Simulation summary

transition-state theory on r2SCAN+rVV10 (no better than guessing on published processes) gives the initial uptake of tricarbonyl(2,3-dimethylbutadiene)ruthenium with no inhibitor on bare Ru(0001) versus β-Si3N4(0001) with 6.0 Cl and 6.0 NH per nm² (precursor at 10 Pa) (remark: this method missed its lab check on sticking probabilities; first steps on ideal surfaces, not a film's selectivity; this approach missed its lab check on selectivity; uptake on Ru(0001) may be too high) an uptake rate ratio, Ru(0001) versus chlorinated Si₃N₄ (log10), at 150 °C of 19.5, an uptake rate ratio, Ru(0001) versus chlorinated Si₃N₄ (log10), at 250 °C of 16.6 and an uptake rate ratio, Ru(0001) versus chlorinated Si₃N₄ (log10), at 350 °C of 14.6.